Calculated properties

Task: estimate the HSE06 result for Na3SbTe4 (space group C2/m) (at the lattice parameters of Ag3SbTe4).
Answer: computed bandgap 0.00 eV

Task: estimate the HISS result for IrCo5Ag2 (space group Amm2) (uniaxial strain ε = -1% along [001]).
Answer: computed bandgap 0.00 eV